Simulation summary

Crystal; Space group; System; Functional; Remark; Result
Ca₂CdSi; Fm3̄m, #225; -; PET-OMAD-S (machine-learned potential); -; lowest zone-centre optic mode frequency (negative when imaginary) 97.04 cm-1
Sr₂Sc₂O₅; C2/m, #12; -; DFT (PBEsol); -; "lowest zone-centre optic mode frequency (negative when imaginary) 112.8 cm-1; mean electronic dielectric constant ε∞ 4.294; lattice thermal conductivity at 300 K, averaged over x, y and z 5.129 W/mK; lattice thermal conductivity (κxx + κyy + κzz)/3 at 300 K with one isotope per element 5.134 W/mK; direction-averaged n(0) 2.072"
LiCuAl2Se4; I-4; -; optB88-vdW; -; lowest zone-centre optic mode frequency (negative when imaginary) 68.47 cm-1
Pt₂AgZn; P4/mmm, #123; -; DFT (PBEsol); -; "lowest zone-centre optic mode frequency (negative when imaginary) 74.04 cm-1; phonon-limited basal-plane resistivity at 300 K 3.314 μΩ-cm; c-axis electron-phonon resistivity at 300 K 3.632 μΩ-cm; dimensionless electron–phonon coupling λel-ph 0.168; electron mean free path (EMFP) at 300 K 28.87 nm"
Li₂PtO₃; C2/m, #12; at 5 GPa; DFT (PBEsol); -; "lowest zone-centre optic mode frequency (negative when imaginary) 155.3 cm-1; mean electronic dielectric constant ε∞ 5.485; direction-averaged n(0) 2.342"
gamma-GaSe; -; +2% uniaxial strain along [1-100]; HSE06+D3; -; lowest zone-centre optic mode frequency (negative when imaginary) 57.53 cm-1
Fe₃Pt₃Sb₂As; P6̄, #174; on the lattice of Fe3Ni3Sb2As; DFT (PBEsol); -; lowest zone-centre optic mode frequency (negative when imaginary) -79.75 cm-1
Ti₂TaB₆; P6/mmm, #191; -; MACE-MPA-0 (machine-learned potential); -; lowest zone-centre optic mode frequency (negative when imaginary) 209.4 cm-1
MnNiSi₄; P4/mmm, #123; -; hybrid DFT (HSE06); -; lowest zone-centre optic mode frequency (negative when imaginary) 104.2 cm-1
CoIn₄; Pm3̄m, #221; -; DFT (PBEsol); -; "lowest zone-centre optic mode frequency (negative when imaginary) 35.74 cm-1; dimensionless electron–phonon coupling λel-ph 0.585; electron mean free path (EMFP) at 300 K 5.258 nm"
CdSn₃O₄; Amm2, #38; -1% biaxial strain in the (001) plane; rVV10; -; lowest zone-centre optic mode frequency (negative when imaginary) 64.39 cm-1
Mo₆SiAs; Pm3̄, #200; -; DFT (PBEsol); -; "lowest zone-centre optic mode frequency (negative when imaginary) 127.0 cm-1; dimensionless electron–phonon coupling λel-ph 0.498; electron mean free path (EMFP) at 300 K 6.162 nm"
B2 MnPd; Pm-3m; -1.2% biaxial strain in the (001) plane; hybrid DFT (HSE06); not the ground state; lowest zone-centre optic mode frequency (negative when imaginary) 190.3 cm-1
hexagonal ZnTe; P6₃mc, #186; +1% biaxial strain in the (11-20) plane; DFT (r2SCAN); -; lowest zone-centre optic mode frequency (negative when imaginary) 43.50 cm-1
Sr₂CoZnO₂Se₂; P3m1, #156; -1.5% uniaxial strain along [11-20], other dimensions held; DFT (PBEsol); not the ground state; lowest zone-centre optic mode frequency (negative when imaginary) 58.99 cm-1
zircon-type ScVO₄; -; at 8 GPa; HISS; -; lowest zone-centre optic mode frequency (negative when imaginary) 80.96 cm-1
K₂HgSiSSe₃; Cm, #8; -; DFT (r2SCAN); -; lowest zone-centre optic mode frequency (negative when imaginary) 35.63 cm-1
ScIrSi3; I4mm; -; PET-OMat-S (machine-learned potential); -; lowest zone-centre optic mode frequency (negative when imaginary) 107.7 cm-1
AlB₃As₄; R3m, #160; at 8 GPa; DFT (r2SCAN); -; lowest zone-centre optic mode frequency (negative when imaginary) 70.25 cm-1
LaRhGe3; I4mm; -; PET-OMAD-S (machine-learned potential); -; lowest zone-centre optic mode frequency (negative when imaginary) 87.39 cm-1
NaIn3P2S2; P-4m2; -; DFT (r2SCAN); -; lowest zone-centre optic mode frequency (negative when imaginary) 49.12 cm-1
V3Fe5; R32; -; DFT (PBEsol); doubtful; lowest zone-centre optic mode frequency (negative when imaginary) 156.9 cm-1
Rb₂AuI; R3̄m, #166; -; DFT (PBEsol); -; "lowest zone-centre optic mode frequency (negative when imaginary) 41.39 cm-1; mean electronic dielectric constant ε∞ 3.322; direction-averaged n(0) 1.823; birefringence (ne − no) 0.000"
Sc₂TiZn; P4/mmm, #123; -; DFT (PBEsol); -; lowest zone-centre optic mode frequency (negative when imaginary) 145.0 cm-1
IrC; P63/mmc; on the lattice of IrB; DFT (PBEsol); -; lowest zone-centre optic mode frequency (negative when imaginary) -856.5 cm-1
Ba₂Sr₂InGa₃Al₄; I4mm, #107; -; DFT (r2SCAN); -; lowest zone-centre optic mode frequency (negative when imaginary) 66.09 cm-1
SrPbTe₂; R3̄m, #166; -; DFT (r2SCAN); -; "lowest zone-centre optic mode frequency (negative when imaginary) 46.97 cm-1; lattice thermal conductivity at 300 K, averaged over x, y and z 1.207 W/mK; c-axis lattice thermal conductivity at 300 K 1.242 W/mK; lattice thermal conductivity (κxx + κyy + κzz)/3 at 300 K with one isotope per element 1.211 W/mK"
CaAl₂O₄; P2₁/m, #11; -0.8% biaxial strain in the (001) plane; rigid-ion Morse (force field); -; lowest zone-centre optic mode frequency (negative when imaginary) 177.6 cm-1
SrMgAu₂Ga₂; P3̄m1, #164; -; hybrid DFT (HSE06); -; lowest zone-centre optic mode frequency (negative when imaginary) 56.43 cm-1
monoclinic Cu2SiS3; Cc; +3.6% uniaxial strain along [001]; DFT (PBEsol); -; lowest zone-centre optic mode frequency (negative when imaginary) 72.70 cm-1
Cd₄S₂SeTe; R3m, #160; +1.5% uniaxial strain along [1-100]; DFT (PBEsol); -; lowest zone-centre optic mode frequency (negative when imaginary) 23.81 cm-1
ZrIr2Ga; I4/mmm; -; hybrid DFT (HSE06); -; lowest zone-centre optic mode frequency (negative when imaginary) 126.8 cm-1